Calculations on the reaction Ru(dmbd)(CO)3* → Ru(CH3C(CH)C(CH2)CH3)(CO)3* + H* on Ru(10-15) precovered with 11.8 H per nm² (1.69 nm² cell, dmbd: 2,3-dimethylbutadiene) with RPBE//rev-vdW-DF2 (remark: an adsorbed state may be short-lived; it may split as it lands; the reactant is unbound in this method, so this means little) yield a transition-state energy relative to the adsorbed reactant of 0.96 eV.
With optB88-vdW//rev-vdW-DF2, we obtain for the surface reaction Rh(hfac)(CO)2* -> Rh(CF3C(O)CC(CF3)O)(CO)2* + H* over the (111) facet of Rh precovered with 15.9 Zn per nm² (1.57 nm² cell, hfac: hexafluoroacetylacetonate) (remark: the same calculation in rev-vdW-DF2 missed its lab check on clean surfaces' barriers; the barrier may be too high, as the path starts above the reactants' lowest state) a transition-state energy relative to the adsorbed reactant of 2.71 eV, a TS energy vs. gas-phase reactant of 1.52 eV and a change in apparent activation energy relative to the clean surface, both measured from the gas phase of 3.44 eV.